HSE06 predicts that BaSrPd2Te2 (Pc) has a mean bond length at the Ba site for 12-fold coordination of 3.526 Å and a mean bond length at the Sr site for 12-fold coordination of 3.513 Å.

r2SCAN predicts that BaSr3Pt4Te4 (C2/m, monoclinic) has a mean bond length at the Ba site for 12-fold coordination of 3.509 Å and a mean bond length at the Sr site for 12-fold coordination of 3.450 Å.